Computed values

HSE06 predicts that HfWCu4 (F-43m) (remark: doubtful) has a polycrystalline P-wave velocity of 4.523 km/s, a shear sound speed (polycrystalline) of 2.419 km/s and a Θ_D (elastic) of 332.9 K.